Calculated properties

Crystal; Symmetry; System; Method; Theoretical direct gap E_g,dir [eV]
Ba2PbWO6; C2/m; -; r2SCAN; 2.284
ordered Zn0.6Hg0.4S0.8Te0.2; Imm2; -; mBEEF; 0.406
ordered In0.5Sc0.5BN2; I-42m; at the lattice parameters of InGaB2N4; TASK; 3.205
HfSnPt2S8; P2/m; -; HSE06; 1.413
ordered Ba0.5Ca0.5Te; P4/mmm; -; PBEsol; 1.387
wolframite-type gallium tantalate; -; +1% biaxial strain parallel to (001); r2SCAN; 4.280
K3Ag3SbAs; R3m; at 6 GPa; rVV10; 0.725
mercurous bromide; I4/mmm; at the lattice parameters of HgCl; GW (G₀W₀@HSE06); 4.184
Au2GaAsSe4; I-4; -; r2SCAN; 0.939
PbSi4O9; P-6c2; -; evGW@r²SCAN; 6.000
AgCuAl2Te4; I-4; -; SG4; 1.101
ordered As2Te1.5S1.5; Cm; -; LDA; 0.867